Within r2SCAN+rVV10, a gallium dopant on an aluminum site (next to 12 Al) in Al5 Cu2 [R$\bar{3}$m, #166] (1-in-35 replacement) is found to have a N(E) within ~0.4 eV of E$_F$ of 0.326 states/eV per atom.
Within r2SCAN+rVV10, Ta substituting for W in WOCl4 [I4] (1 in 5) is found to have a M$_{tot}$ per cell of 0.999 μ_B and a maximum site-projected spin moment of 0.136 μ_B.